| formula | space group | system | method | result |
|---|---|---|---|---|
| MnTaO3F | C2/m | - | a test of r2SCAN+U's magnetic order (no splitting calculated) | mean altermagnetic splitting in HSE06 0.000 eV |
| KTlAg<sub>2</sub>Se<sub>2</sub> | P2<sub>1</sub>/m, monoclinic | - | HSE06 | theoretical band gap 1.3 eV |
| Na<sub>2</sub>CO<sub>3</sub> | C2/m, monoclinic | - | r2SCAN | net moment 0.0 μB per atom |
| BeB2S4 | I-4 | - | r2SCAN | electronic permittivity by r2SCAN 6.16 |
| Li<sub>2</sub>AlBO<sub>4</sub> | I-4, tetragonal | - | r2SCAN+U | density 2.79 g/cm³; energy above competing phases 41 meV/atom |
| NaMnF<sub>4</sub> | P-1, triclinic | - | PBE | density 2.96 g/cm³; energy above competing phases 22 meV/atom; cohesive energy 4.19 eV/atom |
| LaMnSiN<sub>3</sub> | C2/m, monoclinic | - | r2SCAN | density 5.05 g/cm³; energy above competing phases 224 meV/atom; cohesive energy 5.43 eV/atom |
| LaNi<sub>2</sub>BP<sub>2</sub> | I4/mmm, tetragonal | - | r2SCAN | volume 15 Å³ per atom |
| KWOF<sub>5</sub> | I4mm, tetragonal | - | r2SCAN+rVV10 | volume 23 Å³ per atom |
| LiMnPd2O4 | Cccm | - | r2SCAN+U | volume 12 Å³ per atom |
| ordered Cs<sub>0.2</sub>Rb<sub>0.8</sub>F | P4/m, tetragonal | - | HSE06 | theoretical band gap 8.4 eV |
| Si<sub>2</sub>HBr | P3m1, trigonal | - | optB86b-vdW | density 2.61 g/cm³; energy above competing phases 67 meV/atom |
| Ba<sub>2</sub>IrH<sub>5</sub> | P4/nmm, tetragonal | gap: HSE06, wavelength: 589, thickness: 500 | r2SCAN with independent particles and HSE06's gap, at long wavelengths | long-wave refractive index by independent particles 2.76; long-wave birefringence by independent particles 0.393 |
| ZrTi<sub>2</sub>Ru | P4/mmm, tetragonal | - | r2SCAN | density 6.98 g/cm³; energy above competing phases 59 meV/atom; cohesive energy 5.70 eV/atom; states at Fermi level 0.90 per eV per atom |
| SrCO<sub>3</sub> | P2<sub>1</sub>/m, monoclinic | - | r2SCAN | net moment 0.0 μB per atom |
| LaPtBe<sub>4</sub> | P-6m2, hexagonal | - | r2SCAN | theoretical band gap 0.0 eV |